DFT results

When a free-standing (101) slab of tetragonal (P42/nmc) ZrO₂ with 5 cation layers (indexed on a 3.6 × 3.6 × 5.2 Å cell, with 3 H2O taken up on each face per 45 Å² cell) is calculated with r²SCAN+rVV10 (remark: not checked against measurements; sensitive to the arrangement of H), the magnitude of the difference between its faces' vacuum levels is 0.00 eV and the change in ionisation energy from the bare film (from the bulk band edge, mean of both faces) is -1.09 eV.
We ran LDA on r²SCAN+rVV10 geometries on a free-standing (110) film of 8 cation layers cut from monoclinic (P21/c) HfO2 (with 4 H2O taken up on each face per 38 Å² cell) (remark: not checked against measurements; some molecules are loosely bound and turn easily; sensitive to the arrangement of H) and found that its magnitude of the difference between its faces' vacuum levels is 0.01 eV.